In8PAs7 in I-42m (at 0.5 GPa) was studied in PBEsol, where its lattice parameter along the a axis equals 6.051 Å, its cell parameter along the c axis equals 24.17 Å, its ρ equals 5.533 g/cm^3, its average nearest-neighbor distance equals 2.605 Å, its shortest P–neighbor distance in the first coordination shell equals 2.559 Å and its longest P bond length in the first coordination shell equals 2.559 Å.

Ni₇AuIn₄ intermetallic in P6̄m2 (at p = 4 GPa) was studied in PBEsol, where its lattice parameter along the a axis equals 4.292 Å, its cell parameter along the c axis equals 10.43 Å, its ρ equals 10.65 g/cm^3, its average nearest-neighbor distance equals 2.498 Å, its shortest Ni–neighbor distance in the first coordination shell equals 2.478 Å and its longest Ni bond length in the first coordination shell equals 2.847 Å.